DFT results

Task: estimate the rev-vdW-DF2 result for the reaction AlH(CH3)2* → AlH(CH3)* + CH3* on Al-terminated RuAl(100) precovered with 3.1 (Cp) per nm² (1.61 nm² cell) (remark: this method missed its lab check on clean surfaces' barriers; any barrier to entering the layer is left out; no saddle, and the path may rise further).
Answer: energy of the proposed path's top relative to the gas-phase reactant -0.45 eV

Q: What does rev-vdW-DF2 give for the reaction Si3H8* → SiH3SiHSiH3* + H* on Ni/Si-terminated NiSi(111) precovered with 6.9 Cl per nm² (1.16 nm² cell) (remark: this method missed its lab check on clean surfaces' barriers; no saddle was found on the path)?
A: The energy of the proposed path's top relative to the gas-phase reactant is 0.31 eV.

Q: What does optB88-vdW//rev-vdW-DF2 give for HCOOH* dissociation into COOH* + H* on the Rh(211) surface at an acac coverage of 1.7 nm⁻² (1.78 nm² cell, acac: acetylacetonate) (remark: the same calculation in rev-vdW-DF2 missed its lab check on clean surfaces' barriers; any barrier to entering the layer is left out; no saddle, as the path falls straight to the products)?
A: The energy of the proposed path's top relative to the gas-phase reactant is -0.71 eV.

Q: What does optB88-vdW//rev-vdW-DF2 give for the reaction Al(Me-amd)I2* → Al(Me-amd)I* + I* on Al-terminated NiAl(100) (Me-amd: N,N'-dimethylacetamidinate) (remark: the same calculation in rev-vdW-DF2 missed its lab check; close to its periodic image, so may depend on the cell's size; no saddle was found on the path)?
A: The energy of the proposed path's top relative to the gas-phase reactant is -3.62 eV.

Q: What does r²SCAN+rVV10//rev-vdW-DF2 give for the reaction Ru(PhEt)(chd)* → Ru(PhEt)* + chd* on Ru(10-15) precovered with 5.9 CO per nm² (1.69 nm² cell, PhEt: ethylbenzene, chd: 1,3-cyclohexadiene) (remark: the same calculation in rev-vdW-DF2 missed its lab check on clean surfaces' barriers; the barrier may be far too high, as the path may not begin at the reactant's lowest pose; the barrier may be far too high, as the top wasn't joined to the reactant; no saddle, as the path falls straight to the products)?
A: The energy of the proposed path's top relative to the gas-phase reactant is -4.54 eV.

Q: What does RPBE//rev-vdW-DF2 give for the surface reaction SiH2Cl2_ad → SiHCl2_ad + H_ad on Si-terminated NbSi2(10-12) in the presence of 9.1 coadsorbed Cl per nm² (slab cell with a surface area of 1.53 nm²) (remark: the layer has a lower arrangement that the search missed; the surface itself rearranges; counts from the reactant's rearranged layer; the top may be too high, as its layer is in a higher form than the reactant's; the search may have missed a lower arrangement of the layer; may include a further rebuilding of the surface; the barrier may be far too high, as the top wasn't joined to the reactant; any barrier to entering the layer is left out; no saddle, as the path falls straight to the products)?
A: The energy of the proposed path's top relative to the gas-phase reactant is 2.44 eV.